Nb2Te3 in No. 12, (100) slab, 6.2 Å film by v2-sregTM → WF 4.64 eV